We ran WC on PtGe2 in Pnnm and found that its DOS within ~0.2 eV of EF is 0.380 states/eV per atom. We ran WC on AuHf4C2S in P-6m2 and found that its DOS within ~0.2 eV of EF is 0.514 states/eV per atom. When RuV5 in Cmmm (-0.75% biaxial strain in the (100) plane) is calculated with DFT-HSE06, the DOS within ~0.2 eV of EF is 0.656 states/eV per atom, the E(ε) − E(0) is 1.308 meV/atom and the ⟨σ∥⟩ (tension positive) is -2.427 GPa. When Al4RhMo3 in Cmmm (on the lattice of Ru3RhAl4) is calculated with BEEF-vdW, the DOS within ~0.2 eV of EF is 0.704 states/eV per atom. We ran r2SCAN+rVV10 on PdTiP in P-62m and found that its DOS within ~0.2 eV of EF is 0.801 states/eV per atom. We ran optB86b-vdW on V6GaSb in Pm-3 and found that its DOS within ~0.2 eV of EF is 1.647 states/eV per atom. When CaLa2InN in P4/mmm (on the lattice of SrLa2InN) is calculated with DFT-PBEsol, the DOS within ~0.2 eV of EF is 0.514 states/eV per atom, the ρ × λ (directional average) is 31.13 10⁻¹⁶ Ω m², the ρλ perpendicular to the c-axis is 30.29 10⁻¹⁶ Ω m² and the ρλ figure of merit for c-axis transport is 32.94 10⁻¹⁶ Ω m². We ran r2SCAN+rVV10 on InScLaMg in F-43m and found that its DOS within ~0.2 eV of EF is 0.713 states/eV per atom and its average electron speed at the Fermi level is 2.927 10⁵ m/s.